DFT results

We ran r²SCAN+rVV10 on a free-standing (001) film of 12 cation layers cut from monoclinic (P21/c) ZrO2 (bare) (remark: this method missed its lab check) and found that its Δd_1,2/d_bulk (cation layers counted from the surface, average of both surfaces) is 1.7 %, its Δd_2,3/d_bulk (cation layers counted from the surface, average of both surfaces) is 1.2 %, its Δd_3,4/d_bulk (cation layers counted from the surface, average of both surfaces) is 0.7 %, its Δd_4,5/d_bulk (cation layers counted from the surface, average of both surfaces) is 0.5 %, its Δd_5,6/d_bulk (cation layers counted from the surface, average of both surfaces) is 0.3 % and its Δd_6,7/d_bulk (cation layers counted from the surface, average of both surfaces) is 0.2 %.
We ran r²SCAN+rVV10 on a free-standing (110) slab of monoclinic (P21/c) Hf0.5Zr0.5O2 with 8 cation layers (alternate-plane Hf/Zr ordering, 1×2 lateral supercell, bare surfaces) (remark: this method missed its lab check) and found that its Δd_1,2/d_bulk (cation layers counted from the higher-vacuum-level face) is -16.8 %, its Δd_2,3/d_bulk (cation layers counted from the higher-vacuum-level face) is 7.5 %, its Δd_3,4/d_bulk (cation layers counted from the higher-vacuum-level face) is -5.3 %, its Δd_4,5/d_bulk (cation layers counted from the higher-vacuum-level face) is 3.1 %, its Δd_5,6/d_bulk (cation layers counted from the higher-vacuum-level face) is -5.4 % and its Δd_6,7/d_bulk (cation layers counted from the higher-vacuum-level face) is 7.3 %.
We ran r²SCAN+rVV10 on a free-standing (110) film of 12 cation layers cut from polar orthorhombic (Pca21) HfO2 (polar axis c, bare) (remark: this method missed its lab check) and found that its Δd_1,2/d_bulk (cation layers counted from the surface, average of both surfaces) is -17.2 %, its Δd_2,3/d_bulk (cation layers counted from the surface, average of both surfaces) is 7.5 %, its Δd_3,4/d_bulk (cation layers counted from the surface, average of both surfaces) is -4.5 %, its Δd_4,5/d_bulk (cation layers counted from the surface, average of both surfaces) is 1.7 %, its Δd_5,6/d_bulk (cation layers counted from the surface, average of both surfaces) is -1.1 % and its Δd_6,7/d_bulk (cation layers counted from the surface, average of both surfaces) is 0.6 %.